Compound, Symmetry, Method, Result
tetragonal Na2LaYF8, "I-4, no. 82", hybrid DFT (HSE06), formation energy per atom -3.85 eV per atom
cubic NiMn2Te4(310), "Fd-3m, no. 227", DFT (r2SCAN), WF 5.10 eV
SnO(SeO4), C2/c, hybrid DFT (HSE06), calculated E_gap 3.78 eV
monoclinic Na2LiAlF6, "P2_1/c, no. 14", hybrid DFT (HSE06), calculated E_gap 10.05 eV